DFT results

Q: What does LAK ΔSCF on r²SCAN geometries give for an O atom (neighbours Ga at 1.84 Å (which has 4 O), In at 2.12 Å (5 O), In at 2.12 Å (5 O)) in amorphous InGaZnO4 of low density (4.75 g/cm³) (defect-free, quenched sample 5) (remark: not checked against measurements; a learned potential made the glass)?
A: The O 1s XPS binding energy shift vs. the mean over O atoms in the defect-free film is -0.01 eV.

Task: estimate the r²SCAN+rVV10 on rescaled rev-vdW-DF2 geometries result for substitutional I at the Ti site 5.1 Å below the Si/Ti-terminated Ti5Si3(0001) surface (I relaxes off the site) (remark: the same calculation in rev-vdW-DF2 missed its lab check on pure metals; the slab may have a lower magnetic state; a whole plane shifted sideways, so it may depend on the slab's size).
Answer: substitutional formation energy E_f (μ_I from gaseous HI minus 1/2 H2, μ_Ti from bulk solid Ti) 3.85 eV

Task: estimate the HSE06 result for Si_Hf in the TiN(001)–m-HfO2(010)–TiN(001) capacitor stack with 3.7 surplus O per nm² (3.6 Å from the electrode's outer plane at interface 1, in the monoclinic HfO2, at a site bonded to 6 O, 9.4×10¹³ per cm²) (remark: one site in one model; includes a wider rearrangement of the stack; a hybrid's energy for a metal is a doubtful reference; not checked against measurements).
Answer: formation energy at the electrode Fermi level, referenced to Si and hcp Hf 2.76 eV

Q: What does PBEsol give for the band of the antisymmetric Ge-H stretch of GeH3 bonded to Ge (2 modes per cell) at the reacting site before the step GeH3* → GeH* + H2(g) (at the two atoms of one dimer (Ge-GeH3 and Ge-H)) on Si (001) (2×1 phase, H-capped elsewhere) (2.4 nm² cell)?
A: The mean harmonic wavenumber weighted by IR intensity is 2090 cm-1.

Q: What does rev-vdW-DF2 give for the MoSi2(10-11) surface reaction NH3* → NH2* + H* (hexagonal crystal structure, Si-terminated slab) (remark: this method missed its lab check)?
A: The reaction barrier measured from the adsorbed reactant is 0.89 eV and the saddle-point energy with respect to the gaseous reactant is -0.06 eV.

Task: estimate the r2SCAN result for V_O with added F near the a-SiO2/a-InGaZnO4 interface (model 2) (3.2 Å into the amorphous InGaZnO4 from interface 1) (remark: one site in one model; includes a wider rearrangement of the stack; not checked against measurements).
Answer: binding energy of F relative to a free F atom (positive if bound), charge state +1 before and after binding 7.00 eV and fluorine binding energy (positive when bound, relative to the free atom) for EF at the bottom of the conduction band of amorphous InGaZnO4 6.61 eV

Q: What does one-shot HSE06 on r²SCAN+rVV10 orbitals and geometries give for an unsupported (001) slab of rutile SnO2 (space group P42/mnm) containing 5 cation layers (bare) (remark: not checked against measurements; a one-shot gap may be too wide; the k-mesh can miss a band edge)?
A: The mean of the top- and bottom-surface EAs is 5.35 eV and the calculated band gap Eg (counting any surface states) is 2.23 eV.

Task: estimate the PBE0-D3(BJ) on r²SCAN+rVV10 geometries result for the reaction Si-N + H2O → Si-OH + H-N of one molecule with one Si-N bond in amorphous phase of Si2N2O (at the bond with the lowest transition state found) (remark: barely checked against measurements; a learned potential made the glass; probably about 0.2 eV too low, to judge by coupled cluster on molecules).
Answer: E_act with respect to the molecule's most favorable state next to the bond 0.38 eV

Q: What does RPBE give for P on a Si site at the Σ5 (310)[001] symmetric tilt grain boundary of CaF2-type NiSi2 (one solute atom per 0.92 nm²) (remark: not checked against measurements)?
A: The solute segregation energy to the energetically preferred site from a substitutional site in bulk NiSi2 (negative if bound) is -0.71 eV.

Task: estimate the r2SCAN result for a Ga atom (bonded to 6 O; to 5 O without the defect; 3.67 Å from the defect) at an O vacancy holding one H (charge -1; as H on metal; the missing O was bonded to 3 Ga; nearest metals Ga at 1.4 Å, Zn at 2.0 Å, Ga at 2.3 Å, Zn at 3.0 Å and Ga at 3.2 Å) in amorphous 1:2:1 indium-gallium-zinc oxide (remark: not checked against measurements; a learned potential made the glass; metals trap two of the electrons, and in HSE06 such forms are almost never as stable as charge +1; without the cell's charged background, about 0.2 eV higher per unit of positive charge; with the core hole its sign may differ).
Answer: initial-state chemical shift of the Ga 1s binding energy from its mean in the defect-free film -0.14 eV and initial-state gallium 1s core-electron binding energy minus that of the same atom without the defect -0.03 eV

Q: What does r²SCAN+rVV10//rev-vdW-DF2 give for CH3CH2CH2/Al3Sc(111) with mixed Al/Sc termination (remark: the same calculation in rev-vdW-DF2 missed its lab check)?
A: The reaction energy of formation from gaseous CH4 and gaseous H2 is 1.63 eV.

Task: estimate the r²SCAN + Boltzmann transport with a constant mean free path result for WAs2 [No. 12] (r2SCAN structure, axes b < c < a) (remark: this method missed its lab check; the bands' parts of the mean Hall coefficient nearly cancel, so unequal scattering could change even its sign; so anisotropic that a polycrystal's value can lie far from the mean).
Answer: apparent Hall density at T = 295 K based on the magnitude of the average RH 4.64 ×10²² cm⁻³ and μH(295 K) per nm of mean free path 0.573 cm2/V·s

Q: What does PBEsol ΔSCF on r²SCAN+rVV10 geometries give for a C atom (in C12H31N4W; bonded to 3 H and C; one of 6 alike) of reacted W(NtBu)2(NMe2)2 (turned into C12H31N4W (with H from the slab, on O)) on amorphous Al2O3 bearing 7.2 OH groups per square nanometer (coverage 0.45 per nm²) (remark: its lab check passed, but had no case like this; one small patch, and a learned potential made the glass; the surface is metastable, as it has a lower form; other products may be lower)?
A: The EB(C 1s) (adsorbate-free surface E_vac = 0, calibrated to one experimental line) is 290.23 eV.

Q: What does r²SCAN+rVV10//rev-vdW-DF2 give for Ru5Si3 [No. 55]?
A: The formation enthalpy is -0.46 eV atom⁻¹.

Q: What does collision-limit rate theory on PBE0-D3(BJ)//ωB97X-D3(BJ) give for the gas-phase protolysis Cu(acac)2 + CH3OH → Cu(CH3O)(acac) + Hacac (Hacac: acetylacetone (enol), acac: acetylacetonate) (remark: the same calculation in ωB97M-V missed its lab check on rates; no saddle was found, and the real rate may be far lower)?
A: The log10 of an upper limit on the rate constant (cm³ molecule⁻¹ s⁻¹) at 100 °C in the high-pressure limit is -20.9, the log10 of an upper limit on the rate constant (cm³ molecule⁻¹ s⁻¹) at 200 °C in the high-pressure limit is -18.0, the log10 of an upper limit on the rate constant (cm³ molecule⁻¹ s⁻¹) at 300 °C in the high-pressure limit is -16.1 and the log10 of an upper limit on the rate constant (cm³ molecule⁻¹ s⁻¹) at 400 °C in the high-pressure limit is -14.7.

Q: What does ωB97M-V//r²SCAN+rVV10 give for adsorption structure of O3 on bare, non-hydroxylated β-Si3N4(0001) (coverage 0.67 per nm², reacted: split into O (on Si) and O2 (on N and Si), 1 O-O bond opened) (remark: not checked against measurements; the surface is metastable, as it has a lower form; other products may be lower)?
A: The reaction energy for chemisorption from the gas, with reaction at the surface (negative = exothermic) is -5.64 eV.

Task: estimate the ωB97M-V/SMD//B3LYP-D4 result for the second intermediate in the aqueous cleavage of the Si-O bond of SiF3-OH by acid hydrolysis with H3O⁺ (3 further explicit waters, etchant at 1 mol/L, associative path; at this point: adduct).
Answer: Si(central)–O(leaving) Wiberg index 0.41, IAO charge on the central Si atom 2.06 e and IAO-derived partial atomic charge on the O being displaced -0.70 e

Q: What does rev-vdW-DF2 give for SiH2F2 adsorbed on Mo(321) (remark: this method missed its lab check; some starts fell apart, so it may be short-lived)?
A: The E_ads (negative if bound) is -2.02 eV and the formation energy referenced to gas-phase HF, SiH4 and H2 is -4.49 eV.

Q: What does r²SCAN+rVV10 give for the reaction AsH2C(CH3)3(g) → AsHC(CH3)3* + H* (dissociative adsorption; AsHC(CH3)3 goes to the Si atom and H to the Ge atom) at the two atoms of one dimer (bare Si and bare Ge) on otherwise H-covered Si(001)-2×1 (2.36 nm² cell) (remark: this method missed its lab check on barriers)?
A: The activation energy from the adsorbed state is 0.55 eV, the ETS − E(separated reactants) is -0.83 eV and the activation energy of the reverse reaction is 1.53 eV.

Task: estimate the r²SCAN-D4//ωB97X-D3(BJ) result for the gas-phase dissociative electron attachment e⁻ + SiH2=NH → SiH2 + NH⁻ (parent molecule: silanimine) (remark: not checked against measurements).
Answer: thermochemical threshold at 0 K 4.41 eV

Q: What does HSE06-D3(BJ)//r²SCAN+rVV10 give for the reaction Ga* + F* + HCl(g) → GaCl* + HF(g) at a top Ga atom (originally bonded to 3 F and 2 O) on fluorinated (010)-oriented beta-phase Ga2O3, fluorine areal density 11.6×10¹⁴ cm⁻² (1.37 nm² cell) (remark: not checked against measurements; the surface is metastable, as it has a lower form)?
A: The reaction energy ΔE for taking up the ligand is -0.53 eV.

Task: estimate the r²SCAN+rVV10 result for 6-atom Ni nucleus on a substrate-free MoS2 monolayer with one S vacancy for every 16 top S sites (lowest form found, unreacted with the surface) (remark: this method missed its lab check; each separated part has a vacancy of its own; rests on an intact structure that is metastable against reacting with the surface).
Answer: adatom detachment energy (one atom, final state an isolated adatom) -0.44 eV

Q: What does HSE06 give for a Lu substitutional on Hf in ferroelectric orthorhombic HfO2 (net spin 2 μB at charge +1 and 1 μB at charge 0) (remark: the same atoms are lower as another defect; the host itself traps this carrier about as well)?
A: The (1+/0) defect level above the top of the valence band is 0.45 eV and the (1+/0) defect level below the bottom of the conduction band is 5.64 eV.

Q: What does PBEsol + harmonic transition-state theory on rescaled r²SCAN geometries and vibrations give for an additional O atom in a-Ti35Al15N50 (mean over cells, no tunneling) (remark: not checked against measurements; the glass itself settled at a saddle, which makes this unsure; a most stable site has a host atom moved to another place, and a lower one may have been missed; leaves out a cell with no converged saddle; for H in metallic glasses such barriers are mostly above the measured ones; a learned potential made the glass; may be off by several orders of magnitude)?
A: The log10 of the diffusion coefficient in m²/s at 25 °C is -62.2, the log10 of the diffusion coefficient in m²/s at 100 °C is -51.0 and the log10 of the diffusion coefficient in m²/s at 400 °C is -31.2.